Simulation summary

With hybrid DFT (HSE06), we obtain for Rb2PdSSe (Imm2) a volume of 28.2 Å³ per atom.
Calculations on Mn2Fe3Pt2Co (Pmm2) with DFT (PBEsol) yield a volume of 12.8 Å³ per atom.